According to DD-PBE0 on HSE06 geometries, a substitutional cadmium impurity in Ge (measured cell parameters, net charge -1, electron spin 1/2, defect symmetry close to Cs) (remark: probably depends on the cell's size; sensitive to the k-mesh) has a net spin on all the Cd atoms of 0.07 electrons and a net spin on all the Ge atoms of 0.93 electrons. At the DD-PBE0 on HSE06 geometries level, Cd on Ga's site next to Ge on Ga's site in wurtzite GaN [P63mc] (charge +1, spin 1/2, about C1 symmetry) shows a net spin on all the Cd atoms of 0.04 electrons, a net spin on all the Ga atoms of -0.03 electrons, a net spin on all the Ge atoms of 0.00 electrons and a net spin on all the N atoms of 0.99 electrons.